{"compound": "Mo3Ti", "space_group": "R-3m, rhombohedral", "method": "EAM (force field)", "lowest optical phonon at the zone centre (negative if imaginary) [cm⁻¹]": 134.4}
{"compound": "Ge2SSe", "system": "sheet", "method": "DFT-PBE", "lowest optical phonon at the zone centre (negative if imaginary) [cm⁻¹]": 78.57}
{"compound": "Pb2SeTe", "space_group": "R-3m", "system": "+2% biaxial strain in the (0001) plane", "method": "DFT-PBEsol", "lowest optical phonon at the zone centre (negative if imaginary) [cm⁻¹]": 29.91}
{"compound": "In4SSe2Te", "space_group": "Fmm2, orthorhombic", "method": "PET-OMat-S (machine-learned potential)", "lowest optical phonon at the zone centre (negative if imaginary) [cm⁻¹]": -35.76}
{"compound": "MgZnSe2", "space_group": "P3m1", "method": "DFT (LDA)", "lowest optical phonon at the zone centre (negative if imaginary) [cm⁻¹]": 49.36}
{"compound": "CuAu-type BiNa", "system": "at 1.5 gigapascals", "method": "DFT-r2SCAN", "lowest optical phonon at the zone centre (negative if imaginary) [cm⁻¹]": 116.7}
{"compound": "Hg2SSe2TeZn2", "space_group": "P3m1, trigonal", "method": "Stillinger-Weber (force field)", "lowest optical phonon at the zone centre (negative if imaginary) [cm⁻¹]": 34.82}
{"compound": "Ga2Ge2Te5", "space_group": "P-3m1, trigonal", "method": "rVV10", "lowest optical phonon at the zone centre (negative if imaginary) [cm⁻¹]": -58.24}
{"compound": "wurtzite AsGa", "system": "uniaxial [11-20] strain of -2.25%", "method": "DFT (LDA)", "lowest optical phonon at the zone centre (negative if imaginary) [cm⁻¹]": 52.78}
{"compound": "CGeSi2", "space_group": "P-4m2, tetragonal", "system": "+1% biaxial strain parallel to (001)", "method": "DFT-PBE", "lowest optical phonon at the zone centre (negative if imaginary) [cm⁻¹]": 147.5}
{"compound": "beta-In2Se3", "space_group": "R-3m", "method": "PBE+D3(BJ)", "lowest optical phonon at the zone centre (negative if imaginary) [cm⁻¹]": -55.50}
{"compound": "Cl4K2Pd", "space_group": "P4/mmm, tetragonal", "system": "+1.5% biaxial strain parallel to (001)", "method": "DFT (LDA)", "lowest optical phonon at the zone centre (negative if imaginary) [cm⁻¹]": 91.59}
{"compound": "InLiMoO4", "space_group": "Cm, monoclinic", "method": "MACE-MPA-0 (machine-learned potential)", "lowest optical phonon at the zone centre (negative if imaginary) [cm⁻¹]": -53.15}
{"compound": "CoFe6Pt", "space_group": "P4/mmm, tetragonal", "method": "PET-OMat-S (machine-learned potential)", "lowest optical phonon at the zone centre (negative if imaginary) [cm⁻¹]": 118.8}
{"compound": "ordered CGe2.5Si2.5", "space_group": "Pm, monoclinic", "method": "MACE-MPA-0 (machine-learned potential)", "lowest optical phonon at the zone centre (negative if imaginary) [cm⁻¹]": 66.01}
{"compound": "Nb2P3Ta", "space_group": "Fdd2, orthorhombic", "method": "PET-OMAD-S (machine-learned potential)", "lowest optical phonon at the zone centre (negative if imaginary) [cm⁻¹]": 109.8}
{"compound": "MoNbTe4", "system": "2D form", "method": "DFT-PBE", "lowest optical phonon at the zone centre (negative if imaginary) [cm⁻¹]": 69.79}
{"compound": "MgZnSeTe", "space_group": "R3m", "method": "DFT-PBEsol", "lowest optical phonon at the zone centre (negative if imaginary) [cm⁻¹]": 37.28}
{"compound": "half-Heusler ScPtSb", "space_group": "F-43m", "method": "DFT (LDA)", "lowest optical phonon at the zone centre (negative if imaginary) [cm⁻¹]": 165.4}
{"compound": "ordered Ge0.875Si0.125", "space_group": "Pmm2, orthorhombic", "system": "-1.5% biaxial strain parallel to (100)", "method": "DFT (LDA)", "lowest optical phonon at the zone centre (negative if imaginary) [cm⁻¹]": 74.70}
{"compound": "B4CoFeNi2", "space_group": "Pm, monoclinic", "method": "SevenNet-l3i5 (machine-learned potential)", "lowest optical phonon at the zone centre (negative if imaginary) [cm⁻¹]": 128.5}
{"compound": "lonsdaleite (C)", "system": "+1% biaxial strain parallel to (0001)", "method": "MACE-MPA-0 (machine-learned potential)", "lowest optical phonon at the zone centre (negative if imaginary) [cm⁻¹]": 564.2}
{"compound": "ordered Sn0.25Si0.75", "space_group": "R3m, rhombohedral", "system": "uniaxial [11-20] strain of +1%", "method": "DFT-PBEsol", "lowest optical phonon at the zone centre (negative if imaginary) [cm⁻¹]": 72.52}
{"compound": "MnB2", "space_group": "P6/mmm", "system": "-1.2% biaxial strain in the (11-20) plane", "method": "DFT-r2SCAN", "remark": "not the ground state; doubtful", "lowest optical phonon at the zone centre (negative if imaginary) [cm⁻¹]": 322.7}
{"compound": "wurtzite AlSb", "method": "DFT-PBEsol", "lowest optical phonon at the zone centre (negative if imaginary) [cm⁻¹]": 44.46}
{"compound": "C54 NbSi2", "space_group": "Fddd, orthorhombic", "method": "DFT-PBE", "lowest optical phonon at the zone centre (negative if imaginary) [cm⁻¹]": 189.4}
{"compound": "Sb2Se2Te", "space_group": "R3m, rhombohedral", "method": "PBE+D3(BJ)", "lowest optical phonon at the zone centre (negative if imaginary) [cm⁻¹]": 51.00}
{"compound": "KMgSb", "space_group": "P4/nmm, tetragonal", "system": "-3% biaxial strain parallel to (001)", "method": "DFT (LDA)", "remark": "doubtful", "lowest optical phonon at the zone centre (negative if imaginary) [cm⁻¹]": 77.39}
{"compound": "MnSi2V", "space_group": "P21, monoclinic", "method": "MACE-MPA-0 (machine-learned potential)", "lowest optical phonon at the zone centre (negative if imaginary) [cm⁻¹]": 132.6}
{"compound": "Ge6PbSi5", "space_group": "P3m1, trigonal", "method": "PET-MAD-S 1.6 (machine-learned potential)", "lowest optical phonon at the zone centre (negative if imaginary) [cm⁻¹]": 30.98}
{"compound": "CGa4", "space_group": "R-3m, rhombohedral", "method": "MACE-MPA-0 (machine-learned potential)", "lowest optical phonon at the zone centre (negative if imaginary) [cm⁻¹]": 20.13}
{"compound": "ordered Sn0.75Si0.25O2", "space_group": "R-3, rhombohedral", "method": "MACE-MPA-0 (machine-learned potential)", "lowest optical phonon at the zone centre (negative if imaginary) [cm⁻¹]": 88.63}